DFT results

Within rev-vdW-DF2, the band of the C-H stretch of CH3 bonded to N (the highest in wavenumber of 3 such; 3 modes per cell) at the reacting site after the step Ti(NMe2)4 → Ti(NMe2)3* + NMe2* on Ru(0001), with a quarter layer of O in hcp hollows (2×2) (1.0 nm² cell) (remark: such values missed their lab check in r2SCAN+rVV10; the product may have lower forms) is found to have a harmonic freq. (intensity-weighted avg.) of 2900 cm^-1.
Within GGA-PBEsol, the band of the Si-C stretch of CH3 bonded to Si (mixed with the skeletal bend at Si bonded to C and three N; symmetric Si-N stretch of NH bonded to two Si; the higher in wavenumber of 2 such; one mode per cell) at the reacting site after the step N-H* + SiMe2(NMe2)2 → N-SiMe(NMe2)2* + CH4 on β-Si3N4(0001) with 6.0 NH2 and 6.0 NH per nm² (1.5 nm² cell) (remark: such values missed their lab check in r2SCAN+rVV10; the product may have lower forms) is found to have a harmonic vibrational frequency of 737 cm^-1.
The Si_Y defect in cubic yttrium oxide (charge +2, C1 but nearly C2 symmetry, local vibrational mode: the 3rd highest of 4) was studied in r²SCAN (remark: its lab check passed, but had no case like this), where its harmonic frequency equals 766 cm^-1, its harmonic wavenumber for ²⁸Si → ³⁰Si isotopic substitution at the Si atom of the defect equals 756 cm^-1 and its ¹⁸O-labelled mode wavenumber in the harmonic approximation (label replacing one ¹⁶O at 1.69 Å from the Si of the defect) equals 749 cm^-1.
Within r²SCAN, the F_i–F_i complex in α-germanium (at the measured lattice, charge 0, C2h symmetry, local vibrational mode: the 2nd highest of 4, shared by the defect's F and F) (remark: the cell may be too small) is found to have a harmonic frequency of 387 cm^-1 and an ω_harm (64-site cell, 1 k-point) of 389 cm^-1.
Within r2SCAN+rVV10, the band of the antisymmetric C-H stretch of CH2 bonded to C and O (3 modes per cell) at the reacting site after the step O-H* + Hf(OEt)4 → O-Hf(OEt)3* + EtOH on hydroxylated (101) face of α-cristobalite SiO2 with 4.9 OH nm⁻² present as single silanols (cell area 1.6 nm²) (remark: such values missed their lab check in r2SCAN+rVV10; the product may have lower forms) is found to have a harmonic freq. (intensity-weighted avg.) of 3018 cm^-1, a band position with Morse anharmonic correction of 2885 cm^-1 and a harmonic frequency with H replaced by D of 2242 cm^-1.
The band of the bend of NH bonded to two Hf and Mo (the higher in wavenumber of 2 such; one mode per cell) at the reacting site after the step N-H* + MoO2Cl2 → N-MoO2Cl* + HCl on aminated m-HfO2(001) (bridging NH2: 3.8 nm⁻², bridging OH: 3.8 nm⁻²) (cell area 1.1 nm²) was studied in rev-vdW-DF2 (remark: such values missed their lab check in r2SCAN+rVV10; the product may have lower forms), where its harmonic vibrational frequency equals 852 cm^-1.
The H_i–C_As complex in CuAu-I ordered In0.5Ga0.5As (In and Ga in alternate (001) planes (the real alloy is mostly random), charge 0, Cs symmetry, local vibrational mode: the highest of 6, mainly a stretch of C-H) was studied in HSE06 at r2SCAN's lattice (remark: the structure may be metastable in r2SCAN), where its ω_harm (64-site cell, 1 k-point) equals 2945 cm^-1.
The band of the bend of OH bonded to Ga and In (the lower in wavenumber of 2 such; one mode per cell) at the reacting site before the step O-H* + O-MoO2Cl* → (O)2MoO2* + HCl (earlier: MoO2Cl2 binds at O-H and loses Cl as HCl) on amorphous InGaZnO4 with a surface OH density of 6.9 nm⁻² (cell area 1.2 nm²) was studied in GGA-PBEsol (remark: such values missed their lab check in r2SCAN+rVV10; one small patch, and a learned potential made the glass), where its harmonic vibrational frequency equals 720 cm^-1.
The Mg_Si–Ga_Si complex in 4H-silicon carbide (4H polytype, charge -1, Cs symmetry, local vibrational mode: the 3rd highest of 3, mostly of atoms other than the defect's Mg, in a phonon gap) was studied in RPBE at r2SCAN's lattice (remark: its lab check passed, but had no case like this; the ground state's spin is unsure), where its harmonic frequency equals 652 cm^-1.
Interstitial H next to interstitial H in alpha-quartz GeO2 (P3121) (charge 0, C2 symmetry, local vibrational mode: the 5th highest of 5, a hindered rotation of H2, far from harmonic, in a phonon gap) was studied in r²SCAN (remark: its lab check passed, but had no case like this), where its harmonic frequency equals 357 cm^-1.
The band of the antisymmetric deformation of CH3 bonded to three Mo (2 modes per cell) at the reacting site before the step Me* + H* → CH4 (earlier: CH4 dissociates at a bond to H) on clean (110) surface of molybdenum (cell area 1.1 nm²) was studied in GGA-PBEsol (remark: such values missed their lab check in r2SCAN+rVV10), where its harmonic freq. (intensity-weighted avg.) equals 1234 cm^-1.
Al on Zn's site next to Cu on Zn's site in wurtzite ZnO (P63mc) (charge +1, Cs symmetry, local vibrational mode: the 3rd highest of 7, mainly a stretch of O-Al) was studied in HSE06 at r2SCAN's lattice (remark: its lab check passed, but had no case like this), where its harmonic frequency equals 693 cm^-1.
Within r²SCAN, the H_i–V_N complex in BN (boron nitride) (#216) (charge +2, C3v symmetry, local vibrational mode: the only one) (remark: the H fills the vacancy; may lie within the host's longitudinal optical band) is found to have a harmonic frequency of 1331 cm^-1 and an ω_harm (96-site cell, 1 k-point) of 1361 cm^-1.
The Sn_Ga–Si_As complex in zinc-blende gallium arsenide (charge 0, C3v symmetry, local vibrational mode: the 2nd highest of 2, mainly a stretch of Sn-Si) was studied in PBEsol at r2SCAN's lattice, where its ω_harm (64-site cell, 1 k-point) equals 359 cm^-1.
Within GGA-PBEsol, the band of the symmetric Si-C stretch of CH3 bonded to Si (mixed with the symmetric Si-O stretch of O bonded to two Si; one mode per cell) at the reacting site after the step O-H* + SiMe3(NMe2) → O-SiMe3* + HNMe2 on fully passivated Si(100)-2×1 with one OH on each dimer atom along one side of the row and one H on each along the other (cell area 1.2 nm²) (remark: the product may have lower forms) is found to have a harmonic vibrational frequency of 638 cm^-1.
Within r²SCAN, the O_i–Sb_Si complex in zinc-blende Si0.5Ge0.5 (an ordered alloy, charge -1, Cs symmetry, local vibrational mode: the 3rd highest of 8, mostly of atoms other than the defect's O) is found to have a harmonic frequency of 451 cm^-1 and an ω_harm (64-site cell, 1 k-point) of 449 cm^-1.
Within RPBE at r2SCAN's lattice, O on F's site next to Y on Ca's site in CaF2 (Fm-3m) (charge 0, C3v symmetry, local vibrational mode: the 2nd highest of 2, 2-fold degenerate) (remark: may lie within the host's longitudinal optical band) is found to have a harmonic frequency of 454 cm^-1.
The O_i–Mo_In complex in bixbyite indium oxide (#206) (charge 0, C1 symmetry, local vibrational mode: the 5th highest of 6, mostly of atoms other than the defect's O, in a phonon gap) was studied in r²SCAN (remark: its lab check passed, but had no case like this), where its harmonic frequency equals 278 cm^-1.
C on O's site next to Ge on Al's site in α-Al2O3 (R-3c) (charge 0, C1 symmetry, local vibrational mode: the only one) was studied in r²SCAN (remark: its lab check passed, but had no case like this), where its harmonic frequency equals 984 cm^-1 and its harmonic LVM frequency (defect carbon as ¹³C instead of ¹²C) equals 951 cm^-1.
The H_i–La_Hf complex in ordered Hf0.5Zr0.5O2 (#7) (polar orthorhombic phase, Hf and Zr in alternate (001) planes, charge -2, C1 symmetry, local vibrational mode: the highest of 3) was studied in r²SCAN, where its harmonic frequency equals 1474 cm^-1 and its wavenumber ν̃ in the harmonic approximation for ²H on the defect's H site equals 1054 cm^-1.
The H_i–Mo_W complex in 2H-tungsten disulfide (2H polytype, at the measured lattice, charge +1, Cs symmetry, local vibrational mode: the highest of 5) was studied in GGA-PBEsol, where its harmonic frequency equals 1582 cm^-1.
Within PBEsol at r2SCAN's lattice, N on O's site next to Sr on Zr's site in monoclinic ZrO2 (P21/c) (charge -1, at a 3-fold site of O, C1 symmetry, local vibrational mode: the only one, mainly a stretch of O-N) (remark: its lab check passed, but had no case like this; may lie within the host's longitudinal optical band) is found to have a harmonic frequency of 860 cm^-1.
The band of the rock of CH3 bonded to N (the 3rd highest in wavenumber of 3 such; 2 modes per cell) at the reacting site after the step SiMe3(NMe2) → SiMe3* + NMe2* on clean MgO(100) (cell area 1.4 nm²) was studied in rev-vdW-DF2 (remark: such values missed their lab check in r2SCAN+rVV10; the product may have lower forms), where its harmonic freq. (intensity-weighted avg.) equals 1054 cm^-1.
Within rev-vdW-DF2, the band of the antisymmetric C-H stretch of CH3 bonded to Ir (2 modes per cell) at the reacting site after the step SiMe3* → SiMe2* + Me* (earlier: SiMe3(NMe2) dissociates at its bond to NMe2) on clean (111) surface of iridium (cell area 1.0 nm²) (remark: such values missed their lab check in r2SCAN+rVV10; the product may have lower forms) is found to have a harmonic freq. (intensity-weighted avg.) of 3010 cm^-1.